Calculated properties

Formula & Space group & Case & Theory & Result & measured \\
\hline
ZnPbB₂O₅ & C2 & - & r2SCAN+rVV10 & compression modulus 66 GPa & - \\
Ru₁₅NbB₂₄ & P3m1 & - & r2SCAN & elastic shear modulus 191 GPa; Young modulus 475 GPa & - \\
double perovskite WMgBa₂O₆ & Fm3̄m & - & HSE06 (on a learned potential's structures, which DFT didn't relax again where its forces were small, with any size correction from that potential's own relaxations, and in HSE06's lattice) & Em (H_i, 3D, HSE06) 0.761 eV & - \\
(101̄0)-oriented Y₂CSe surface & P6₃/mmc & - & r2SCAN+rVV10 & ionisation energy 4.22 eV & - \\
Tl₅Y₃ & Cmcm & - & r2SCAN & formation energy per atom -0.42 eV per atom & - \\
Sc3AsTe3 & I4132 & - & r2SCAN & magnetic moment per atom 0.00 Bohr magnetons per atom & - \\
(0 0 1)-oriented MoTi₄N₄ surface & I4/m & - & r2SCAN & r²SCAN adsorption energy of F -1.977 eV & - \\
Ni5B3 & I4/mcm & (105) surface, no spin & r2SCAN & surface formation energy 2.38 J m-2 & - \\
Sn₂₃Rh₃₆Os & R3 & - & r2SCAN & calculated band gap Eg 0.00 eV & - \\
Tl2GeSe3 & P-1 & - & r2SCAN+rVV10 & crystallographic density Dx 6.86 g/cm^3; signed distance to the hull of all other phases (positive above) -2 meV atom⁻¹; crystal binding energy relative to isolated atoms 3.24 eV per atom & density = 6.81 g/cm³ (triclinic, X-ray density) \\
(1 0 2)-oriented Bi₂RhSr surface & P4/nmm & - & r2SCAN+rVV10 & surface formation energy 0.68 J m-2 & - \\
Al₂MgGeN₄ & Pmn2₁ & - & r2SCAN+U, scaled to measurement & Eem(Mn²⁺) from r²SCAN+U 2.17 eV & - \\